Simulation summary

formula	space group	system	functional	spread of the absorption onset energy E_onset between polarisations [eV]	linear absorption coefficient at a wavelength of 589 nm [per μm]	photovoltaic efficiency limit for an absorber thickness of 500 nm [%]	independent-particle electronic dielectric constant
NaTaN₂	R-3m	gap: HSE06, wavelength: 589, thickness: 500	r²SCAN with independent particles and HSE06's gap	0.30	0.00	4.0	7.28